{"compound": "Si: silicon with 1 C and 3 O added, and 1 Si removed, structure ba9895", "method": "PBEsol", "ΔE vs. initial structure [eV]": -0.36}